{"formula": "Ti3SnO8", "sg": "P2", "case": "N substituting for O (site 2 of 4), 1 in 32", "xc": "SevenNet-0 (machine-learned potential)", "substitutional energy [eV]": 4.1}
{"formula": "ordered Ga₀.₃₇₅Al₀.₆₂₅P₀.₁₂₅As₀.₈₇₅", "sg": "Pm, No. 6", "case": "neutral Al monovacancy (site 2 of 5), 32-atom simulation cell", "xc": "r2SCAN", "average outward displacement of the defect's nearest neighbors [Å]": -0.062, "greatest distance moved by any host atom [Å]": 0.202}
{"formula": "NiGaSnSiO₆", "sg": "R3, No. 146", "xc": "PBEsol", "formation energy per atom [eV per atom]": -1.7}
{"formula": "Sr₃Y₂Pt₄", "sg": "C2/m, No. 12", "xc": "PET-OMAD-S (machine-learned potential)", "incompressibility [GPa]": 53}
{"formula": "Sc₂Hf₂Pd₉Pt₃", "sg": "I4/mmm, No. 139", "xc": "MACE-MPA-0 (machine-learned potential)", "Hill-averaged shear modulus G_H [GPa]": 85.05, "Young's modulus (Voigt–Reuss–Hill average) [GPa]": 221.2, "ω_max(Γ) of the simulation cell [1/cm]": 226.1, "formation energy referenced to the P4/mmm phases of ScHfPt₆ and ScHfPd₆ [meV/atom]": -4.095, "ν (Hill average)": 0.300, "longitudinal sound velocity v_l (polycrystalline) [km s⁻¹]": 4.845}
{"formula": "NpOI", "sg": "P4/nmm, No. 129", "xc": "HISS", "maximum site-projected spin moment [μB]": 3.437}
{"formula": "Mg6Pd5Sn", "sg": "C2/m", "case": "neutral Pd vacancy (site 3 of 3), 24-atom cell, from the pure elements", "xc": "rev-vdW-DF2", "remark": "doubtful: it includes the strain energy of another functional's geometry", "defect formation energy [eV]": 1.5}
{"formula": "Ca₃MgO₄", "sg": "Cmmm, No. 65", "xc": "r2SCAN", "cell volume per atom [Å³ per atom]": 13}